DFT results

At the optB88-vdW//rev-vdW-DF2 level, the step Al(CH3)(ad) + H(ad) → CH4(ad) + Al(ad) on the Rh (211) facet (remark: this method puts whole depositions too far uphill) shows a reaction energy (each species adsorbed separately) of 0.18 eV.
At the rev-vdW-DF2//r2SCAN+rVV10 level, the etch step *CuCl + *Cl → CuCl2(g) (the Cu is an adatom, and takes Cl from the terrace) on Cu(111) with 1.1 Cl/nm² on the terrace (cell area 0.88 nm²) (remark: not checked against measurements) shows a reaction energy (to the adsorbed products, before desorption) of -0.17 eV.
At the rev-vdW-DF2//r2SCAN+rVV10 level, the reaction GeH3* + H* → GeH2* + H2(g) (elimination from an adsorbed fragment; the group's H leaves with the other site's H) at the two atoms of one dimer (Ge-GeH3 and Ge-H) on 2×1-reconstructed Si(001), otherwise H-terminated (surface supercell of 2.36 nm²) (remark: not checked against measurements; the path's product lies well above the lowest) shows a reaction energy (to the separated products) of 1.79 eV, a reaction energy (to the adsorbed products, before desorption) of 1.74 eV and a desorption energy of the gaseous product of 0.05 eV.
According to optB88-vdW//r2SCAN+rVV10, the reaction [C2H5S]* + Ru(EtCp)2 → EtCp* + [C2H5S]Ru(EtCp) (Ru(EtCp)2 = bis(ethylcyclopentadienyl)ruthenium) at a full inhibitor layer of diethyl sulfide (bound by Et2S → C2H5S* + C2H5*; 2.5 per nm²) on clean Ru(0001) (supercell area of 1.57 nm²) (remark: not checked against measurements) has a reaction energy (from the separated reactants to the adsorbed products) of 0.89 eV and a reaction energy (from the separated reactants to the separated products) of 2.35 eV.